MACE-MPA-0 (machine-learned potential) predicts that Al5Ag2Ti in I4/mmm (on the lattice of TiCo2Al5) has a stiffness matrix element C44 of 113.8 GPa, a Poisson's ratio (Voigt–Reuss–Hill average) of 0.337, a v_L (polycrystal) of 7.471 km s⁻¹, a transverse sound velocity v_t of the polycrystalline aggregate of 3.706 km s⁻¹ and a Debye temperature Θ_D from the average sound velocity of 516.6 K.

evGW0@r2SCAN predicts that Te2SeSO8 in Cm (+0.5% uniaxial strain along [010]) has a calculated direct gap E_g,dir of 4.877 eV.

MACE-MPA-0 (machine-learned potential) gives Al3NiTi2 in R-3m (on the lattice of Hf2NiAl3) an incompressibility of 70 GPa.

SCAN+rVV10 gives B2 AlIr in Pm-3m (+1.5% biaxial strain in the (111) plane) an energy difference ΔE with respect to the unstrained lattice of 11.12 meV atom⁻¹ and a half-trace of the in-plane stress tensor (compression negative) of 8.132 GPa.

DFT (PBEsol) predicts that In3TeSeS2 in P1 has a cell volume per atom of 25 A^3/atom.

HSE06 hybrid DFT predicts that Zn2SnCdTe4 in I-4 (+0.75% biaxial strain in the (001) plane) has a cell volume per atom of 34 A^3/atom.

r2SCAN+D3(BJ) gives In4Te2SeS in R3m (+0.75% biaxial strain in the (0001) plane) an energy difference ΔE with respect to the unstrained lattice of 0.790 meV atom⁻¹ and a half-trace of the in-plane stress tensor (compression negative) of 0.526 GPa.

SevenNet-l3i5 (machine-learned potential) predicts that Ni8Nb in I4/mmm (+1.5% biaxial strain in the (100) plane) has an energy difference ΔE with respect to the unstrained lattice of 4.843 meV atom⁻¹ and a half-trace of the in-plane stress tensor (compression negative) of 4.474 GPa.